| Crystal | Symmetry | Theory | RPA heat of formation per unit volume [kJ/cm³] |
|---|---|---|---|
| Zn2TeS | Cm | derived from r2SCAN and from the RPA on formation and cohesion (on r2SCAN's orbitals) | 5.21 |
| tetragonal AlBeRh2 | P4/mmm | derived from r2SCAN and from the RPA on formation and cohesion (on r2SCAN's orbitals) | 12.01 |